Calculated properties

| Crystal | Space group | System | Theory | Result |
|---|---|---|---|---|
| Fe2Ni9Zn | P4/mmm | - | r2SCAN | real part of the relative permittivity at 633 nm -15; imaginary part of the dielectric function at 633 nm 31 |
| C4H4AgF4N2NbO | Cmce | - | r²SCAN+rVV10 | CBM effective mass 1.70 m0 |
| CaPtAl4Ge2 | R-3m | - | r2SCAN | unscreened Drude plasma frequency ħω_p 3.87 eV; lowest of the three principal unscreened plasma energies 3.08 eV; lowest plasmon energy ħω_pl 15.64 eV; absorptance averaged over the solar spectrum in the opaque limit 53 %; VLT (10 nm film) 34 %; width of the energy range where the principal components of Re ε differ in sign 0.00 eV |
| C10H14N3O8P | P-1 | - | r²SCAN+rVV10 | number of electrons in occupied 2p states per O atom 4.5; barycentre of the filled part of the O 2p band referenced to the valence band edge E_v -3.25 eV; number of electrons in occupied 2p states per N atom 1.9; barycentre of the filled part of the N 2p band referenced to the valence band edge E_v -7.65 eV |
| Tl2HgPuCl6 | R3 | - | r²SCAN+U | Pu spin moment magnitude (with SOC) 3.69 μB; net spin magnetic moment including spin–orbit interaction 3.84 μB per formula unit |
| Mg3Rh2Ga4 | C2/m | - | r2SCAN | elastic tensor component C11 157 GPa; elastic tensor component C12 44.7 GPa; elastic tensor component C13 64.4 GPa; elastic tensor component C22 206 GPa; elastic tensor component C23 97.3 GPa; elastic tensor component C33 141 GPa |
| Cu3Au-type ScIr3 | - | - | r2SCAN | electronic density of states at the Fermi level N(E_F) 1.07 per eV per atom |
| Cu2WSe4 | P-42m | - | r²SCAN+rVV10 | mean atoms-in-molecules (AIM) basin volume for Cu 14.2 Å^3; mean atoms-in-molecules (AIM) basin volume for W 15.8 Å^3; mean atoms-in-molecules (AIM) basin volume for Se 30.8 Å^3 |
| Zr2Cr3Ru | Cmcm | 99Ru Mössbauer spectrum | r2SCAN | Ru Mössbauer shift δ (w.r.t. Ru metal) 0.17 mm/s; e²qQ for Ru 0.47 mm/s; main component V_zz of the EFG tensor at Ru 6.12 ×10²¹ V/m²; η_Q(Ru) 0.57 |
| Co8Pd | I4/mmm | - | r2SCAN | elastic tensor component C11 352 GPa; elastic tensor component C12 70.2 GPa; elastic tensor component C13 168 GPa; elastic tensor component C33 279 GPa; elastic tensor component C44 143 GPa; elastic tensor component C66 56.7 GPa |
| CrV3O10 | P-4m2 | - | r²SCAN+U+rVV10 | volume per atom 12.2 A^3/atom |
| LaTa3O9 | P21/m | - | r2SCAN | main component V_zz of the EFG tensor at La 16.1 ×10²¹ V/m²; η_Q(La) 0.11; La NQCC (absolute value) 80.3 MHz; frequency of the uppermost La NQR line 17.2 MHz |
| Ag3Ga8Al2 | C2/m | - | r2SCAN | ΔE_f 0.10 eV/atom |
| Ba2AlBiSb | Pmmn | - | r²SCAN+rVV10 | logarithmic volume derivative of the magnetic moment -1.75; bulk modulus B 29.4 GPa |
| TiNi4Zn5 | P4/mmm | - | r2SCAN | volume per atom 12.3 A^3/atom |
| NaTl(BH4)2 | R-3m | - | HSE06 | computed E_g 4.99 eV |